DFT results

the aqueous conversion of [In(C2O4)(OH)(H2O)3] (octahedral, singlet, ligand bound by 2 carboxyl O) to [In(C2O4)(OH)(H2O)2] (trigonal bipyramidal, singlet, ligand bound by 2 carboxyl O) (balanced by liquid water; ligand, in any protonation state: oxalate) was studied in ωB97M-V/SMD//B3LYP-D4 with no outer waters (remark: not checked against measurements), where its standard Gibbs energy difference (products − reactants) at 25 °C equals 20.5 kJ mol⁻¹.
Gallium-site iron in α-gallium sesquioxide (μ_i = μ_i(pure element) for every species) was studied in r²SCAN with HSE06 band edges (remark: not checked against measurements), where its E_form (E_F at midgap) equals 1.27 eV and its preferred defect charge q with the electron chemical potential at mid-gap equals 0.00 e.
Within rev-vdW-DF2, the surface reaction CH2CO_ads → CHCO_ads + H_ads on single-crystal Mo(110) is found to have a C–H distance in the transition state, breaking bond of 1.31 Å, a magnitude of the TS imaginary frequency with the slab atoms held fixed of 188 cm⁻¹, a net Bader charge of the adsorbate at the transition state of -1.29 e and a ZPE correction to E_a,fwd of -0.14 eV.
An O atom (bonded to 1 In and 2 Ga at 1.84 to 2.15 Å) in a-InGaZnO4 cooled at a rate of 3 × 10¹² K/s (defect-free, melt-quenched sample 8) was studied in LAK on r²SCAN geometries (remark: such values missed their lab check; a learned potential made the glass), where its ¹⁷O NMR quadrupolar coupling parameter C_Q equals 2.25 MHz.
Shear displacement of 1/3[1-100] across the (0001) slip plane in hexagonal aluminium nitride (P6_3mc, No. 186) (glide set, p = 10×10²⁰ cm⁻³) was studied in LDA on r²SCAN geometries (remark: not checked against measurements), where its unstable stacking energy, atoms relaxed only perpendicular to the fault plane equals 2155 mJ/m² and its GSFE at full slip (normal relaxation only) equals 200 mJ/m².
An ordered monolayer of the sulfonic acid C4H10O3S (R-SO3H → RSO3* + H*, R = butyl, H* on a surface anion) on bare monoclinic HfO2(-111) was studied in r²SCAN+rVV10 on rev-vdW-DF2 geometries (remark: this kind of calculation missed its lab check), where its packing density with the lower energy per molecule (2.29 vs. 4.58) equals 2.29 molecules/nm².
the gas-phase reaction MoCpMe(CO)3 → MoMe(CO)3 + Cp was studied in a collision-limit estimate on CCSD(T)//PBE0-D3(BJ) (remark: not checked against measurements), where its upper limit of log10 k∞ (k∞ in s⁻¹) at 200 °C equals -27.0, its upper limit of log10 k∞ (k∞ in s⁻¹) at 300 °C equals -18.6 and its upper limit of log10 k∞ (k∞ in s⁻¹) at 400 °C equals -12.7.
The reaction H(g) + Cl* → HCl(g) (abstraction by a radical) at a surface Si atom on Cl-covered Si(001)-2×1, with one C atom just under the site (2.36 nm² cell) was studied in rev-vdW-DF2//r²SCAN+rVV10 (remark: r2SCAN+rVV10 missed its lab check on barriers), where its activation barrier from the adsorbed state equals 0.16 eV, its relative energy of the transition state (zero = separated reactants) equals 0.10 eV, its reverse activation energy from the adsorbed products equals 0.84 eV and its overall energy barrier including desorption (largest rise from any state to a later one) equals 0.24 eV.